monoclinic CaLiRbBr₄ in P2₁/m
functional: r²SCAN + spin-orbit coupling
spin-splitting energy ΔE (VB): 0.00 meV
spin-splitting coefficient αVB: 0.00 eV Å
CB spin splitting: 0.00 meV
linear spin-splitting coefficient of the conduction band: 0.00 eV Å

monoclinic USr₂Na₃Te₆ in C2/m
functional: r²SCAN+rVV10 shifted to the HSE06 gap
refractive index at 589 nm in a direction 38° from the a axis: 2.59
index of refraction for b-polarized light (589 nm): 2.65
index of refraction at 589 nm for light polarized 17° from the c-axis: 2.81

orthorhombic Ga₃In₂Sr₃ in Cmcm
functional: r²SCAN
Bader volume averaged over Sr sites: 21.5 Å3
Bader volume averaged over In sites: 31.6 Å3
Bader volume averaged over Ga sites: 31.2 Å3

triclinic C₁₄H₁₈Cl₂N₂Pd in P1̄
functional: r²SCAN + spin-orbit coupling
spin-splitting energy ΔE (VB): 0.00 meV
spin-splitting coefficient αVB: 0.00 eV Å
CB spin splitting: 0.00 meV
linear spin-splitting coefficient of the conduction band: 0.00 eV Å

Mo3Cr3B4 in Amm2
functional: r²SCAN
B–B nearest-neighbor distance: 1.81 Å
closest Cr–B contact distance: 2.25 Å
closest Mo–B contact distance: 2.31 Å

Nb2CrPd9 in P4/mmm
functional: r²SCAN
plasma energy: 2.60 eV
rms Fermi velocity ⟨v_F²⟩^(1/2): 3.73 ×10⁵ m/s
product of resistivity and mean free path: 30.9 ×10⁻¹⁶ Ω m²
minimum plasma frequency: 1.80 eV
ħω_p (max): 2.92 eV
best-axis ρλ: 24.4 ×10⁻¹⁶ Ω m²

tetragonal SnInRbCl₄ in I4mm
functional: HSE06
calculated Eg^dir: 2.06 eV
calculated Eg (with SOC): 1.84 eV
calculated smallest direct gap including spin–orbit coupling (SOC): 1.84 eV

monoclinic K₄O₆ in Cc
functional: HSE06
size of the largest magnetic moment inside any oxygen atomic sphere: 0.27 μ_B